Compound; Symmetry; System; Theory; Remark; Result
second intermediate in the aqueous cleavage of the Si-Si bond of SiH(OSiH3)2-SiH3 (a cluster model of silicon's native oxide) by NH2O⁻; -; "3 further explicit waters, etchant at 1 mol/L, associative path; at this point: with the bond broken and a new group on the center"; B3LYP-D4/C-PCM; -; Si–Si(leaving group) distance 4.334 Å
bare cubic TaN(100), distorted; -; "surface Ta atom (bonded to 5 N, and to S of the adsorbate; 0.7 Å below the adsorbate-free surface's top heavy atom) beside intact adsorbed thiophene, coverage 0.65 per nm²"; r²SCAN ΔSCF on r²SCAN+rVV10 geometries; "its lab check passed, but had no case like this; the thin slab distorts; the surface is metastable, as it has a lower form; the slab is probably too thin, so it may be 0.4 eV off"; "Ta 4f7/2 binding energy shift relative to the substrate peak -0.12 eV; Ta 4f7/2 CLS in the initial-state approximation, relative to the substrate peak -0.20 eV; Ta 4f7/2 XPS shift due to final-state effects, measured from the substrate's own peak 0.08 eV"
reaction Rh(cyclo[CH2CHCHCHCHCH])(MeCp)* → Rh(MeCp)* + cyclo[CH2CHCHCHCHCH]* on Rh(100); -; -; harmonic transition-state theory on r²SCAN+rVV10//rev-vdW-DF2; "the same calculation in rev-vdW-DF2 missed its lab check on barriers; a ligand is bound by another atom than usual; an adsorbate's ring lies on the surface, and has nearly left its metal; the barrier may be too low, as DFT didn't follow the whole path"; common logarithm of the rate constant of the back reaction in s⁻¹ per site, at 300 °C and unit coverages 5.1
the reaction IrCp(CO)2* + O* → Ir(cyclo[CCHCHCHCH])(CO)2* + OH* on Ir(111) precovered with 5.0 O per nm²; -; 1.61 nm² cell; optB88-vdW//rev-vdW-DF2; "the same calculation in rev-vdW-DF2 missed its lab check on clean surfaces' barriers; the clean surface's cell may differ in width"; transition-state energy relative to that on the clean surface, both referenced to the gas phase 0.83 eV
Dy2 O3; Ia3̄; Cu atom occupying a Dy lattice site, 8a site, CN = 6 (O), d_avg = 2.28 Å; HSE; "less sure for a partly filled d or f shell; a charge may not be stable; the host's gap may be too narrow; this method missed its lab check"; "transition level ε(+/0) measured from the VBM 0.51 eV; transition level ε(+/0) measured down from the CBM 4.96 eV"
adsorbate-free amorphous InGaZnO4; -; one impact of a neutral 35 eV Ar atom, 0 K slab, normal-incidence trajectory whose line lies 0.86 Å from O 2.0 Å under the top and 1.02 Å from Zn 2.0 Å under the top; r²SCAN molecular dynamics; "one trajectory, not a mean; a learned potential made the glass"; "maximum In recoil energy in the slab 2.02 eV; maximum Ga recoil energy in the slab 2.39 eV; maximum Zn recoil energy in the slab 12.20 eV"
WC; P-6m2; Pt migration by the vacancy mechanism, on C's site, paired with a vacancy of C; r²SCAN; -; "QB(Pt, TS) from Bader charge analysis -0.76 e; magnetic moment of Pt at the transition state 0 μB; V_rel (saddle point) 16.8 Å³; minimum Pt-C distance at the transition state 2.10 Å; minimum Pt-W distance at the transition state 2.28 Å"
zinc-blende GaSb; F-43m; vacancy of Ga, in its lowest form at each charge; HSE; not checked against measurements; "ΔE^f (q = -3, EF = Ev, hydrostatic, ΔV/V0 = -1.5%) -117 meV; ΔE^f (q = -3, EF = Ev, hydrostatic, ΔV/V0 = +1.5%) 97 meV; ΔEf at -2% biaxial strain in the (001) plane, lowest-energy defect orientation, q = -3, EF = E_VBM -450 meV; ΔEf at +2% biaxial strain in the (001) plane, lowest-energy defect orientation, q = -3, EF = E_VBM -301 meV; formation enthalpy change of the defect in charge state -3 with uniaxial loading along [110] to -1% strain, preferred orientation, Fermi energy at the valence-band edge -226 meV; formation enthalpy change of the defect in charge state -3 with uniaxial loading along [110] to +1% strain, preferred orientation, Fermi energy at the valence-band edge -67 meV"